Calculations on oxygen vacancy in amorphous indium–zinc oxide (In:Zn atomic ratio 2:1) (mean over sites) with r²SCAN + transition-state theory (remark: a learned potential made the glass; not checked against measurements) yield a log10 rate constant (s⁻¹) at 100 °C for the lowest-barrier vacancy migration step, q = +2 of 5.2, a log10 rate constant (s⁻¹) at 250 °C for the lowest-barrier vacancy migration step, q = +2 of 7.5 and a log10 rate constant (s⁻¹) at 400 °C for the lowest-barrier vacancy migration step, q = +2 of 8.7.

Calculations on one H substituting for O in amorphous In-Ga-Zn oxide (In:Ga:Zn = 1:1:2) (mean over sites) with HISS + transition-state theory with r²SCAN prefactors (remark: a learned potential made the glass; not checked against measurements) yield a log10(k/s⁻¹) for the lowest-barrier M–H → hydroxyl conversion at 100 °C, q = +1 of -5.0, a log10(k/s⁻¹) for the lowest-barrier M–H → hydroxyl conversion at 250 °C, q = +1 of 0.2 and a log10(k/s⁻¹) for the lowest-barrier M–H → hydroxyl conversion at 400 °C, q = +1 of 3.1.

With HSE06 (relaxed in HSE06) + transition-state theory with r²SCAN prefactors, we obtain for an interstitial H2 molecule in amorphous In-Zn oxide (In:Zn = 1:5) (mean over sites beside voids) (remark: a learned potential made the glass; not checked against measurements) a common logarithm of the H2 jump rate over the lowest barrier, per second, 100 °C, charge state 0 of 2.6, a common logarithm of the H2 jump rate over the lowest barrier, per second, 250 °C, charge state 0 of 5.4 and a common logarithm of the H2 jump rate over the lowest barrier, per second, 400 °C, charge state 0 of 6.9.

Calculations on a V_O+2H complex in a-GaZnO (Ga:Zn = 1:2) (mean over sites) with DD-PBE0 + transition-state theory with r²SCAN prefactors (remark: a learned potential made the glass; not checked against measurements) yield a log10 of the lowest-barrier reaction rate (per second) from two H on metals to H2 at 100 °C in charge state 0 of -8.0, a log10 of the lowest-barrier reaction rate (per second) from two H on metals to H2 at 250 °C in charge state 0 of -1.9 and a log10 of the lowest-barrier reaction rate (per second) from two H on metals to H2 at 400 °C in charge state 0 of 1.4.

Calculations on an O vacancy binding two H atoms in amorphous In-Ga-Zn-O (In:Ga:Zn = 3:2:1) (mean over sites) with HSE06 + transition-state theory with r²SCAN prefactors (remark: a learned potential made the glass; not checked against measurements; in r2SCAN it would probably ionise first at some sites) yield a log10 of the hop rate (s⁻¹) for the lowest-barrier H jump between metal atoms, charge state 0, 100 °C of 1.5, a log10 of the hop rate (s⁻¹) for the lowest-barrier H jump between metal atoms, charge state 0, 250 °C of 4.7 and a log10 of the hop rate (s⁻¹) for the lowest-barrier H jump between metal atoms, charge state 0, 400 °C of 6.4.

Calculations on one H substituting for O in amorphous InGaZnO4 (mean over sites) with DD-PBE0 + transition-state theory with r²SCAN prefactors (remark: a learned potential made the glass; not checked against measurements; in r2SCAN it would probably ionise first at some sites) yield a log10 of the hop rate (s⁻¹) for the lowest-barrier H jump between metal atoms, charge state +1, 100 °C of -12.3, a log10 of the hop rate (s⁻¹) for the lowest-barrier H jump between metal atoms, charge state +1, 250 °C of -5.0 and a log10 of the hop rate (s⁻¹) for the lowest-barrier H jump between metal atoms, charge state +1, 400 °C of -0.9.

With HISS + transition-state theory with r²SCAN prefactors, we obtain for interstitial H in amorphous In-Ga-Zn oxide (In:Ga:Zn = 2:1:3) (mean over sites) (remark: a learned potential made the glass; not checked against measurements; only 10 of 28 sites gave a value; in r2SCAN it would probably ionise first at some sites; a larger cell would probably lower r2SCAN's barrier at most sites) a log10(k/s⁻¹) for the lowest-barrier M–H → hydroxyl conversion at 100 °C, q = -1 of -2.0, a log10(k/s⁻¹) for the lowest-barrier M–H → hydroxyl conversion at 250 °C, q = -1 of 2.3 and a log10(k/s⁻¹) for the lowest-barrier M–H → hydroxyl conversion at 400 °C, q = -1 of 4.8.

With DD-PBE0 + transition-state theory with r²SCAN prefactors, we obtain for an O vacancy holding two H in amorphous In-Ga-Zn oxide (In:Ga:Zn = 1:4:1) (mean over sites) (remark: a learned potential made the glass; not checked against measurements) a common logarithm of the lowest-barrier rate per second for one of two metal-bound H moving to form a hydroxyl, the other H staying on metal, q = 0, 100 °C of -1.3, a common logarithm of the lowest-barrier rate per second for one of two metal-bound H moving to form a hydroxyl, the other H staying on metal, q = 0, 250 °C of 2.8 and a common logarithm of the lowest-barrier rate per second for one of two metal-bound H moving to form a hydroxyl, the other H staying on metal, q = 0, 400 °C of 5.1.

Calculations on interstitial H2 in a-InGaZnO with In:Ga:Zn = 1:1:4 (mean over sites beside voids) with HSE06 + transition-state theory with r²SCAN prefactors (remark: a learned potential made the glass; not checked against measurements) yield a log10 of the rate per second for H2 converting to one H on a metal site and a hydroxyl, lowest-barrier path, charge 0, at 100 °C of 7.5, a log10 of the rate per second for H2 converting to one H on a metal site and a hydroxyl, lowest-barrier path, charge 0, at 250 °C of 8.8 and a log10 of the rate per second for H2 converting to one H on a metal site and a hydroxyl, lowest-barrier path, charge 0, at 400 °C of 9.5.

With DD-PBE0 + transition-state theory with r²SCAN prefactors, we obtain for an O vacancy holding two H in amorphous In-Ga oxide (In:Ga = 1:5) (mean over sites) (remark: a learned potential made the glass; not checked against measurements) a log10 of the lowest-barrier reaction rate (per second) from two H on metals to H2 at 100 °C in charge state 0 of -7.0, a log10 of the lowest-barrier reaction rate (per second) from two H on metals to H2 at 250 °C in charge state 0 of -1.2 and a log10 of the lowest-barrier reaction rate (per second) from two H on metals to H2 at 400 °C in charge state 0 of 2.1.

With HSE06 + transition-state theory with r²SCAN prefactors, we obtain for a substitutional H on an O site in amorphous gallium zinc oxide (Ga/Zn = 1/5) (mean over sites) (remark: a learned potential made the glass; not checked against measurements) a log10(k/s⁻¹) for the lowest-barrier M–H → hydroxyl conversion at 100 °C, q = +1 of -3.9, a log10(k/s⁻¹) for the lowest-barrier M–H → hydroxyl conversion at 250 °C, q = +1 of 1.0 and a log10(k/s⁻¹) for the lowest-barrier M–H → hydroxyl conversion at 400 °C, q = +1 of 3.7.

With HSE06 (relaxed in HSE06) + transition-state theory with r²SCAN prefactors, we obtain for a substitutional H on an O site in amorphous indium zinc oxide (In/Zn = 1/1) (mean over sites) (remark: a learned potential made the glass; not checked against measurements; only 9 of 21 sites gave a value; in r2SCAN it would probably ionise first at some sites) a log10 of the hop rate (s⁻¹) for the lowest-barrier H jump between metal atoms, charge state +1, 100 °C of -5.3, a log10 of the hop rate (s⁻¹) for the lowest-barrier H jump between metal atoms, charge state +1, 250 °C of 0.1 and a log10 of the hop rate (s⁻¹) for the lowest-barrier H jump between metal atoms, charge state +1, 400 °C of 3.1.

With HSE06 (relaxed in HSE06) + transition-state theory with r²SCAN prefactors, we obtain for a-In-Ga-Zn-O (In:Ga:Zn = 2:1:1) containing an H_i defect (mean over sites) (remark: a learned potential made the glass; not checked against measurements; only 8 of 32 sites gave a value; in r2SCAN it would probably ionise first at some sites; a larger cell would probably lower r2SCAN's barrier at most sites) a log10(k/s⁻¹) for the lowest-barrier M–H → hydroxyl conversion at 100 °C, q = -1 of -1.2, a log10(k/s⁻¹) for the lowest-barrier M–H → hydroxyl conversion at 250 °C, q = -1 of 2.9 and a log10(k/s⁻¹) for the lowest-barrier M–H → hydroxyl conversion at 400 °C, q = -1 of 5.2.

Calculations on interstitial H in amorphous Ga2O3 (mean over sites) with HSE06 + transition-state theory with r²SCAN prefactors (remark: a learned potential made the glass; not checked against measurements) yield a log10(k/s⁻¹) for the lowest-barrier M–H → hydroxyl conversion at 100 °C, q = -1 of -3.9, a log10(k/s⁻¹) for the lowest-barrier M–H → hydroxyl conversion at 250 °C, q = -1 of 1.0 and a log10(k/s⁻¹) for the lowest-barrier M–H → hydroxyl conversion at 400 °C, q = -1 of 3.8.

Calculations on V_O defect in amorphous In-Ga-Zn oxide, In/Ga/Zn = 1/2/1 (mean over sites) with HSE06 (relaxed in HSE06) + transition-state theory with r²SCAN prefactors (remark: a learned potential made the glass; not checked against measurements) yield a log10 rate constant (s⁻¹) at 100 °C for the lowest-barrier vacancy migration step, q = +2 of 5.2, a log10 rate constant (s⁻¹) at 250 °C for the lowest-barrier vacancy migration step, q = +2 of 7.3 and a log10 rate constant (s⁻¹) at 400 °C for the lowest-barrier vacancy migration step, q = +2 of 8.6.

Calculations on an O vacancy holding two H in amorphous In-Ga-Zn oxide (In:Ga:Zn = 3:1:1) (mean over sites) with HSE06 (relaxed in HSE06) + transition-state theory with r²SCAN prefactors (remark: a learned potential made the glass; not checked against measurements; a larger cell would probably lower r2SCAN's barrier at most sites) yield a log10 of the lowest-barrier reaction rate (per second) from two H on metals to H2 at 100 °C in charge state 0 of -1.5, a log10 of the lowest-barrier reaction rate (per second) from two H on metals to H2 at 250 °C in charge state 0 of 2.7 and a log10 of the lowest-barrier reaction rate (per second) from two H on metals to H2 at 400 °C in charge state 0 of 5.1.

Calculations on an O vacancy binding two H atoms in amorphous In-Ga-Zn-O (In:Ga:Zn = 1:3:6) (mean over sites) with r²SCAN + transition-state theory (remark: a learned potential made the glass; not checked against measurements) yield a common logarithm of the lowest-barrier rate per second for one of two metal-bound H moving to form a hydroxyl, the other H staying on metal, q = 0, 100 °C of -1.1, a common logarithm of the lowest-barrier rate per second for one of two metal-bound H moving to form a hydroxyl, the other H staying on metal, q = 0, 250 °C of 3.0 and a common logarithm of the lowest-barrier rate per second for one of two metal-bound H moving to form a hydroxyl, the other H staying on metal, q = 0, 400 °C of 5.3.

With HSE06 (relaxed in HSE06) + transition-state theory with r²SCAN prefactors, we obtain for interstitial H2 in a-InGaZnO with In:Ga:Zn = 4:1:1 (mean over sites beside voids) (remark: a learned potential made the glass; not checked against measurements) a common logarithm of the H2 jump rate over the lowest barrier, per second, 100 °C, charge state 0 of -1.0, a common logarithm of the H2 jump rate over the lowest barrier, per second, 250 °C, charge state 0 of 2.8 and a common logarithm of the H2 jump rate over the lowest barrier, per second, 400 °C, charge state 0 of 4.9.

With HSE06 (relaxed in HSE06) + transition-state theory with r²SCAN prefactors, we obtain for a V_O+2H complex in a-InGaO (In:Ga = 1:1) (mean over sites) (remark: a learned potential made the glass; not checked against measurements) a log10 of the hop rate (s⁻¹) for the lowest-barrier H jump between metal atoms, charge state 0, 100 °C of -4.8, a log10 of the hop rate (s⁻¹) for the lowest-barrier H jump between metal atoms, charge state 0, 250 °C of 0.3 and a log10 of the hop rate (s⁻¹) for the lowest-barrier H jump between metal atoms, charge state 0, 400 °C of 3.2.

Calculations on H interstitial in an amorphous Ga-Zn mixed oxide (Ga:Zn = 1:1 by moles of metal) (mean over sites) with HISS + transition-state theory with r²SCAN prefactors (remark: a learned potential made the glass; not checked against measurements) yield a common logarithm of the proton jump frequency in s⁻¹ from one O to another over the lowest barrier, charge state +1, at 100 °C of 2.6, a common logarithm of the proton jump frequency in s⁻¹ from one O to another over the lowest barrier, charge state +1, at 250 °C of 5.5 and a common logarithm of the proton jump frequency in s⁻¹ from one O to another over the lowest barrier, charge state +1, at 400 °C of 7.2.

With HSE06 + transition-state theory with r²SCAN prefactors, we obtain for one H substituting for O in amorphous In-Ga-Zn oxide (In:Ga:Zn = 4:2:3) (mean over sites) (remark: a learned potential made the glass; not checked against measurements; in r2SCAN it would probably ionise first at some sites) a log10 of the hop rate (s⁻¹) for the lowest-barrier H jump between metal atoms, charge state +1, 100 °C of -10.7, a log10 of the hop rate (s⁻¹) for the lowest-barrier H jump between metal atoms, charge state +1, 250 °C of -3.9 and a log10 of the hop rate (s⁻¹) for the lowest-barrier H jump between metal atoms, charge state +1, 400 °C of -0.1.